Within LAK on r2SCAN geometries, an H atom (of a hydroxyl; nearest O at 1.044 and 1.41 Å; its O has Ga at 1.84 Å (which has 4 O), Ga at 1.89 Å (5 O)) at interstitial H (charge +1; as a hydroxyl; nearest metals Ga at 2.3 Å, Ga at 2.4 Å, Zn at 2.4 Å, Ga at 2.7 Å and Ga at 2.8 Å) in amorphous GaZnO_x (Ga/Zn = 5/1) (remark: such values missed their lab check, which had only other elements; a learned potential made the glass) is found to have a quadrupolar coupling C_Q(²H) of 0.105 MHz and an EFG asymmetry parameter η of 0.13. An H atom (neighbours In at 1.82 Å (which has 4 O), In at 1.86 Å (5 O); nearest O at 2.43 and 2.60 Å) at interstitial H (charge -1; as H on metal; nearest metals In at 1.8 Å, In at 1.9 Å, In at 3.2 Å, In at 3.3 Å and In at 3.4 Å) in In₂O₃ in the amorphous phase was studied in HSE06 on r2SCAN geometries (remark: such values missed their lab check, which had only other elements; a learned potential made the glass; usually not the lowest form at this charge; includes a lasting rearrangement of the glass), where its quadrupolar coupling C_Q(²H) equals 0.086 MHz and its EFG asymmetry parameter η equals 0.09. Within HSE06 on r2SCAN geometries, an H atom (of a hydroxyl; nearest O at 0.969 and 2.32 Å; its O has Zn at 2.03 Å (which has 4 O), In at 2.21 Å (5 O), In at 2.38 Å (7 O)) at an O vacancy holding two H (charge +2; as one H on metal and a hydroxyl; the missing O was bonded to 3 In and 1 Zn; nearest metals Zn at 1.8 Å, In at 2.1 Å, In at 2.4 Å, In at 2.4 Å and Ga at 3.8 Å) in In-Ga-Zn oxide (amorphous, 2:1:1 metal atomic ratio) (remark: such values missed their lab check, which had only other elements; a learned potential made the glass) is found to have a quadrupolar coupling C_Q(²H) of 0.292 MHz and an EFG asymmetry parameter η of 0.03. Within r²SCAN, an H atom (neighbours Zn at 1.82 Å (which has 4 O), In at 2.01 Å (5 O), In at 2.37 Å (5 O); nearest O at 2.34 and 2.50 Å) at interstitial H (charge -1; as H on metal; nearest metals Zn at 1.8 Å, In at 2.0 Å, In at 2.4 Å, Ga at 2.7 Å and Ga at 2.7 Å) in amorphous InGaZnO₄ cooled from the melt at 3 K/ps (remark: such values missed their lab check, which had only other elements; a learned potential made the glass; usually not the lowest form at this charge) is found to have a quadrupolar coupling C_Q(²H) of 0.036 MHz and an EFG asymmetry parameter η of 0.24. An H atom (of a hydroxyl; nearest O at 0.968 and 2.53 Å; its O has In at 2.12 Å (which has 6 O), In at 2.20 Å (5 O)) at an O vacancy holding two H (charge +2; as one H on metal and a hydroxyl; the missing O was bonded to 3 In; nearest metals In at 1.8 Å, In at 2.3 Å, In at 2.3 Å, In at 3.2 Å and In at 3.6 Å) in In-Ga-Zn oxide (amorphous, 10:1:1 metal atomic ratio) was studied in r²SCAN (remark: such values missed their lab check, which had only other elements; a learned potential made the glass), where its quadrupolar coupling C_Q(²H) equals 0.295 MHz and its EFG asymmetry parameter η equals 0.05. Within r²SCAN, an H atom (neighbours Ga at 1.67 Å (which has 4 O), Ga at 1.90 Å (4 O); nearest O at 2.42 and 2.44 Å) at an O vacancy holding one H (charge -1; as H on metal; the missing O was bonded to 3 Ga; nearest metals Ga at 1.8 Å, Ga at 2.0 Å, Ga at 2.3 Å, In at 2.8 Å and Ga at 2.9 Å) in In-Ga-Zn oxide (amorphous, 1:4:1 metal atomic ratio) (remark: such values missed their lab check, which had only other elements; a learned potential made the glass; metals trap two of the electrons, and in HSE06 such forms are almost never as stable as charge +1; includes a lasting rearrangement of the glass) is found to have a quadrupolar coupling C_Q(²H) of 0.075 MHz and an EFG asymmetry parameter η of 0.13. An H atom (neighbours Ga at 1.69 Å (which has 4 O), Ga at 1.83 Å (4 O); nearest O at 2.31 and 2.35 Å) at interstitial H (charge -1; as H on metal; nearest metals Ga at 1.7 Å, Ga at 1.8 Å, Ga at 2.3 Å, Ga at 2.8 Å and In at 3.3 Å) in amorphous InGaO_x (In/Ga = 1/5) was studied in HSE06 on r2SCAN geometries (remark: such values missed their lab check, which had only other elements; a learned potential made the glass; usually not the lowest form at this charge), where its quadrupolar coupling C_Q(²H) equals -0.042 MHz and its EFG asymmetry parameter η equals 0.87. Within HSE06 on r2SCAN geometries, an H atom (of a hydroxyl; nearest O at 1.004 and 1.64 Å; its O has Ga at 1.90 Å (which has 4 O), In at 2.12 Å (6 O)) at interstitial H (charge -1; as a hydroxyl; nearest metals Ga at 2.5 Å, In at 2.5 Å, Ga at 2.6 Å, Ga at 3.0 Å and Ga at 3.0 Å) in amorphous In-Ga-Zn oxide (In:Ga:Zn = 2:3:1) (remark: such values missed their lab check, which had only other elements; a learned potential made the glass; it may ionize in a larger cell; metals trap two of the electrons, and in HSE06 such forms are almost never as stable as charge +1) is found to have a quadrupolar coupling C_Q(²H) of 0.180 MHz and an EFG asymmetry parameter η of 0.08. An H atom (of a hydroxyl; nearest O at 1.008 and 1.60 Å; its O has Zn at 2.04 Å (which has 4 O), In at 2.21 Å (6 O), In at 2.25 Å (6 O)) at interstitial H (charge +1; as a hydroxyl; nearest metals In at 2.3 Å, Zn at 2.5 Å, In at 2.6 Å, In at 2.6 Å and In at 2.9 Å) in amorphous InZnO_x (In/Zn = 1/1) was studied in LAK on r2SCAN geometries (remark: such values missed their lab check, which had only other elements; a learned potential made the glass), where its quadrupolar coupling C_Q(²H) equals 0.173 MHz and its EFG asymmetry parameter η equals 0.15. An H atom (of a hydroxyl; nearest O at 0.988 and 1.91 Å; its O has Ga at 1.99 Å (which has 4 O), In at 2.24 Å (6 O), In at 2.25 Å (6 O)) at interstitial H (charge +1; as a hydroxyl; nearest metals In at 2.6 Å, Ga at 2.6 Å, In at 2.7 Å, Ga at 2.7 Å and Ga at 3.0 Å) in In-Ga-Zn oxide (amorphous, 2:2:1 metal atomic ratio) was studied in HSE06 on r2SCAN geometries (remark: such values missed their lab check, which had only other elements; a learned potential made the glass), where its quadrupolar coupling C_Q(²H) equals 0.232 MHz and its EFG asymmetry parameter η equals 0.05. Within LAK on r2SCAN geometries, an H atom (neighbours Ga at 1.57 Å (which has 3 O); nearest O at 2.44 and 2.56 Å) at an O vacancy holding one H (charge +1; as H on metal; the missing O was bonded to 4 Ga; nearest metals Ga at 1.8 Å, Ga at 2.1 Å, Ga at 2.2 Å, Ga at 2.3 Å and Ga at 3.4 Å) in amorphous Ga2O3 (remark: such values missed their lab check, which had only other elements; a learned potential made the glass) is found to have a quadrupolar coupling C_Q(²H) of 0.082 MHz and an EFG asymmetry parameter η of 0.08. Within r²SCAN, an H atom (of a hydroxyl; nearest O at 1.000 and 1.75 Å; its O has Ga at 1.95 Å (which has 5 O), Zn at 2.10 Å (4 O), Zn at 2.10 Å (5 O)) at interstitial H (charge +1; as a hydroxyl; nearest metals Ga at 2.4 Å, Zn at 2.5 Å, Zn at 2.5 Å, Ga at 2.7 Å and Ga at 2.8 Å) in amorphous GaZnO_x (Ga/Zn = 2/1) (remark: such values missed their lab check, which had only other elements; a learned potential made the glass) is found to have a quadrupolar coupling C_Q(²H) of 0.193 MHz and an EFG asymmetry parameter η of 0.05. An H atom (neighbours Zn at 1.70 Å (which has 3 O), Zn at 1.75 Å (3 O), In at 2.39 Å (5 O); nearest O at 2.67 and 2.76 Å) at interstitial H (charge -1; as H on metal; nearest metals Zn at 1.7 Å, Zn at 1.8 Å, In at 2.4 Å, In at 3.2 Å and Ga at 3.2 Å) in In-Ga-Zn oxide (amorphous, 4:2:3 metal atomic ratio) was studied in r²SCAN (remark: such values missed their lab check, which had only other elements; a learned potential made the glass; usually not the lowest form at this charge; includes a lasting rearrangement of the glass), where its quadrupolar coupling C_Q(²H) equals 0.049 MHz and its EFG asymmetry parameter η equals 0.65. An H atom (neighbours Zn at 1.64 Å (which has 3 O), Zn at 1.73 Å (3 O); nearest O at 2.80 and 2.86 Å) at an O vacancy holding one H (charge +1; as H on metal; the missing O was bonded to 4 Zn; nearest metals Zn at 2.1 Å, Zn at 2.3 Å, Zn at 2.4 Å, Zn at 2.6 Å and Zn at 3.3 Å) in In-Ga-Zn oxide (amorphous, 1:1:4 metal atomic ratio) was studied in LAK on r2SCAN geometries (remark: such values missed their lab check, which had only other elements; a learned potential made the glass; includes a lasting rearrangement of the glass), where its quadrupolar coupling C_Q(²H) equals 0.057 MHz and its EFG asymmetry parameter η equals 0.49. An H atom (neighbours Zn at 1.64 Å (which has 3 O), Zn at 1.69 Å (3 O); nearest O at 2.91 and 2.92 Å) at an O vacancy holding two H (charge 0; as two H on metals; the missing O was bonded to 1 Ga and 3 Zn; nearest metals Zn at 1.7 Å, Zn at 1.9 Å, Zn at 1.9 Å, Ga at 2.4 Å and In at 3.5 Å) in In-Ga-Zn oxide (amorphous, 1:2:1 metal atomic ratio) was studied in LAK on r2SCAN geometries (remark: such values missed their lab check, which had only other elements; a learned potential made the glass; includes a lasting rearrangement of the glass), where its quadrupolar coupling C_Q(²H) equals 0.062 MHz and its EFG asymmetry parameter η equals 0.48. An H atom (neighbours Ga at 1.69 Å (which has 3 O), Ga at 1.77 Å (3 O); nearest O at 2.50 and 2.57 Å) at an O vacancy holding one H (charge +1; as H on metal; the missing O was bonded to 3 Ga; nearest metals Ga at 1.7 Å, Ga at 1.9 Å, Ga at 2.0 Å, Zn at 3.5 Å and Zn at 3.5 Å) in In-Ga-Zn oxide (amorphous, 1:3:2 metal atomic ratio) was studied in LAK on r2SCAN geometries (remark: such values missed their lab check, which had only other elements; a learned potential made the glass), where its quadrupolar coupling C_Q(²H) equals 0.072 MHz and its EFG asymmetry parameter η equals 0.20.